Calculated properties

At the HSE06 on r²SCAN geometries level, a knocked-on silicon atom in Si (Fd-3m) (PKA bonded to 4 Si, 144-atom supercell, T = 0 K, recoil about 3° off [-3-1-1] and 57° from the direction to a bonded neighbor, impact parameter 0.2 Å with the Si atom 4.5 Å ahead, single trajectory at a PKA energy of 22.6 eV) (remark: not checked against measurements) shows a potential energy over the perfect crystal's (at the trajectory's highest frame) of 18.55 eV.
At the PBEsol on r²SCAN geometries level, a knocked-on nitrogen atom in N<sub>4</sub>Si<sub>3</sub> (β-Si<sub>3</sub>N<sub>4</sub> type, primary knock-on atom on a 3-fold axis with 3 bonds to Si, simulation cell of 182 atoms at 0 K, initial velocity along [0.03 -0.27 0.24 1], at 41° to the vector to a bonded neighbour, aimed 0.9 Å off the N atom 2.7 Å ahead, one run at a recoil energy of 17.2 eV) (remark: not checked against measurements) shows a potential energy over the perfect crystal's (at the trajectory's highest frame) of 13.14 eV.
At the PBEsol on r²SCAN geometries level, a knocked-on silicon atom in CSi (P6<sub>3</sub>mc) (4H, [1 -0.01 -0.99 -0.23] PKA from one of the symmetry-inequivalent sites, CN = 4 (C), 192-atom box, 0 K, E<sub>PKA</sub> = 20.6 eV, 4° off a NN direction, impact parameter b = 0.1 Å for C at 1.9 Å downrange, single run) (remark: not checked against measurements) shows a potential energy over the perfect crystal's (at the trajectory's highest frame) of 15.87 eV.
At the r2SCAN level, a knocked-on oxygen atom in Al<sub>2</sub>O<sub>3</sub> (α-Al2O3 structure type, 4 coordinating Al atoms, supercell of 190 atoms at 0 K, launched along [-0.77 -0.23 1 0.05] with 24.8 eV of kinetic energy, 53° from the vector to a coordinating atom, O atom 2.5 Å ahead lying 0.6 Å off the recoil line, individual trajectory) (remark: not checked against measurements) shows a potential energy over the perfect crystal's (at the trajectory's highest frame) of 20.34 eV.
According to RPBE on r²SCAN geometries, a knocked-on aluminum atom in AlN (P6<sub>3</sub>mc) (wurtzite-type, 192-atom supercell at 0 K, one trajectory with recoil energy 20.6 eV, recoil atom 4-fold coordinated by N, moving toward one bonding partner ~3° off their bond axis, 3° from head-on with a bonding partner, polar angle 108° from c, N atom 1.9 Å along the launch line and 0.1 Å off it) (remark: not checked against measurements) has a potential energy over the perfect crystal's (at the trajectory's highest frame) of 15.20 eV.